Simulation summary

| formula | space group | system | theory | result |
|---|---|---|---|---|
| ordered Al0.5Sc0.5N | C2/m | - | PBEsol | calculated band gap 0.67 eV |
| Pd4AuSn | C2/m | +1.5% [001] uniaxial strain, lateral dimensions fixed | r²SCAN | lowest optical phonon at the zone centre (negative if imaginary) 90.02 cm⁻¹ |
| Sc2ZrZn3 | P4/mmm | - | vdW-DF-C09 | density of states within about 0.2 eV of the Fermi level 0.932 states/eV per atom |
| SrCaLa2Cu | P4/mmm | - | MACE-MPA-0 (machine-learned potential) | elastic constant C44 11.33 GPa; Poisson's ratio (Hill average) 0.326; longitudinal speed of sound in a polycrystal 3.186 km/s; transverse speed of sound in a polycrystal 1.619 km/s; elastic Debye temperature 160.6 K |